Computed values

We ran r2SCAN meta-GGA on a neutral Zn vacancy (VZn) (site 2 of 2) in Pd₅AgZn₄ (space group P4/mmm, #123) (40-atom cell) and found that its average displacement of first-nearest-neighbor atoms away from the defect site is -0.044 Å and its maximum host-atom displacement is 0.094 Å. When a neutral Se vacancy (VSe) (5-fold site) in Sr₃La₃ScSe₈ (space group R-3m, #166) (30-atom cell) is calculated with r2SCAN meta-GGA, the average displacement of first-nearest-neighbor atoms away from the defect site is 0.000 Å and the maximum host-atom displacement is 0.058 Å. When neutral Ga on the Sb site (GaSb) (site 4 of 4) in Ga₅AlAs₂Sb₄ (space group Pmm2, #25) (24-atom cell) is calculated with r2SCAN meta-GGA, the average displacement of first-nearest-neighbor atoms away from the defect site is -0.123 Å and the maximum host-atom displacement is 0.147 Å. When neutral La on the Ba site (LaBa) in Ba₂LaZrO₆ (space group C2/m, #12) (30-atom cell) is calculated with r2SCAN meta-GGA, the average displacement of first-nearest-neighbor atoms away from the defect site is -0.302 Å and the maximum host-atom displacement is 0.322 Å.